{"formula": "PdAg", "sg": "Pmma", "xc": "DFT-PBEsol", "electrical resistivity at 300 K [μΩ-cm]": 3.4}
{"formula": "Ca1 Cu1 Ge1 Si2", "sg": "I4mm, No. 107", "case": "on the lattice of CaPtGeSi2", "xc": "DFT-HSE06", "calculated energy gap [eV]": 0.00}
{"formula": "Ag1 Bi1 Sc2 Se2", "sg": "I-4m2, No. 119", "xc": "DFT-r2SCAN", "average high-frequency dielectric constant": 7.520, "n_∞ (orientational average)": 2.742}
{"formula": "Ag1 In1 Sn1", "sg": "Ima2, No. 46", "xc": "PET-OMAD-S (machine-learned potential)", "volume per atom [Å^3/atom]": 22.1}